{"formula": "V_O centre in the near-interface region of the SiO2/4H-SiC(11-20) system", "case": "0.0 Å into the amorphous SiO2 from interface 1, total charge 0, reaction: Si-Si + H2O → Si-OH + H-Si", "xc": "HISS + transition-state theory with a kT/h prefactor", "remark": "one path at one site in one model; an end point may not be fully relaxed; may include a change elsewhere in the stack; not checked against measurements", "zero-point-corrected log10 of the reverse reaction rate in s⁻¹ at 125 °C": -8.9, "zero-point-corrected log10 of the reverse reaction rate in s⁻¹ at 400 °C": 0.2}
{"formula": "equilibrium in water between reactants [SbCl2(OH)2]⁻ + Cl⁻ + H⁺ and products [SbCl3(OH)]⁻ + H2O", "xc": "PBE0-D3(BJ)/SMD//B3LYP-D4 with no outer waters and a literature proton hydration energy", "remark": "not checked against measurements, and ωB97M-V/SMD's mean absolute error on binding constants is 8.1 log units", "decimal logarithm of the equilibrium constant K at 25 °C": 10.2}
{"formula": "CH4 adsorbed on bare Rh(111)", "case": "coverage 1.01 per nm², intact", "xc": "r2SCAN+rVV10", "remark": "this method missed its lab check", "ΔE_ads (negative means binding) [eV]": -0.21}
{"formula": "polar orthorhombic (Pca21) Hf0.5Zr0.5O2 with Y on 6.25% of the cation sites and compensating vacancies on 1.56% of the O sites", "case": "Hf15Zr15Y2O63 SQS (one configuration), (001) film strained biaxially by -1%, collective polarization reversal, o-t-o path", "xc": "HSE06 on r2SCAN+rVV10 geometries", "remark": "not checked against measurements", "polarization reversal barrier [meV per formula unit]": 42.9}
{"formula": "In-Ga-O in the amorphous phase (In:Ga at. ratio 1:1)", "case": "In atom (neighbours O at 2.14, 2.15, 2.16, 2.18, 2.18 and 2.23 Å; nearest metal Ga at 3.04 Å; 4.71 Å from the defect) at an O vacancy (charge +1; the missing O was bonded to 2 In and 1 Ga; nearest metals Ga at 1.7 Å, In at 1.9 Å, In at 2.7 Å, Ga at 3.1 Å and Ga at 3.3 Å)", "xc": "HSE06 on r2SCAN geometries", "remark": "a learned potential made the glass; this form is never the stable one in HSE06", "atomic s spin population ρs in the PAW sphere [electrons]": 0.002, "p-orbital spin population in the atom's PAW sphere [electrons]": 0.002, "l = 2 spin population in the atom's PAW augmentation sphere [electrons]": 0.001}
{"formula": "polar orthorhombic (Pca21) Hf0.5Zr0.5O2 with Al on 12.5% of the cation sites and compensating vacancies on 3.12% of the O sites", "case": "stress-free, one quasi-random Hf14Zr14Al4O62 cell", "xc": "r2SCAN+rVV10", "remark": "the polar phase is strongly distorted; a more distorted form of the stress-free polar phase is lower", "effective number of nearest neighbors of Al": 5.0, "mean interatomic distance from Al to its bonded neighbors [angstrom]": 1.892, "effective number of nearest neighbors of Hf": 6.4, "mean interatomic distance from Hf to its bonded neighbors [angstrom]": 2.115, "effective number of nearest neighbors of Zr": 6.3, "mean interatomic distance from Zr to its bonded neighbors [angstrom]": 2.129}
{"formula": "amorphous In-Ga-Zn-O (In:Ga:Zn = 1:1:4)", "case": "Zn atom (bonded to 4 O; 3.97 Å from the defect) at interstitial H (charge +1; as a hydroxyl; nearest metals Zn at 2.3 Å, Zn at 2.5 Å, Zn at 2.5 Å, In at 2.6 Å and Ga at 2.7 Å)", "xc": "HSE06 on r2SCAN geometries", "remark": "such values missed their lab check; a learned potential made the glass; the sign means little, as η is near 1", "⁶⁷Zn quadrupole coupling constant (C_Q) [MHz]": -15.3}
{"formula": "second transition state in the aqueous cleavage of the Si-O bond of Si(OH)3-OHf(OH)3 (a cluster model of a silicate of Hf) by HF2⁻", "case": "3 further explicit waters, etchant at 1 mol/L, associative path; at this point: Si-O breaks", "xc": "B3LYP-D4/C-PCM", "Si–O(leaving group) distance [angstrom]": 2.266, "imaginary-mode frequency νi (magnitude) [cm^-1]": 147}